Crystal & Space group & Functional & Shear modulus (Hill average) [GPa] & Young's modulus (Hill average) [GPa] & Poisson's ratio (Hill average) & Vickers hardness (empirical estimate) [GPa] & Longitudinal speed of sound in a polycrystal [km/s] & Transverse speed of sound in a polycrystal [km/s] \\
\hline
ordered Al$_{0.2}$Ga$_{0.8}$As & I$\bar{4}$ & PET-OMat-S+D3(BJ) (machine-learned potential) & 39.72 & 99.66 & 0.255 & 5.997 & 4.947 & 2.838 \\